compound; symmetry; system; functional; remark; energy per atom referenced to the Immm atomic arrangement [meV/atom]
Ba2SrO3; Immm; Imm2 order; RPA@r2SCAN; -; -0.846
SrCa2Te3; C2/m; C2/m ordering; HSE06; -; -2.542
Sn2GeSe3; C2/m; C2/m ordering; WC; doubtful: it includes the strain energy of another functional's geometry; -2.018
Cs3Au2I; C2/c; -; r²SCAN; -; -0.444
Sr2CaMgCl8; Cmmm; -; LDA; doubtful: it includes the strain energy of another functional's geometry; -2.067
Al3P2As; C2/m; C2/m order; LDA; doubtful: it includes the strain energy of another functional's geometry; -0.959
NaIn2Br3; C2/c; ordered, space group C2, 56% unlike pairs; CAM-B3LYP; doubtful: it includes the strain energy of another functional's geometry; 5.039
Cs2YbBrCl3; Cmcm; -; r2SCAN+D4; doubtful: it includes the strain energy of another functional's geometry; -35.52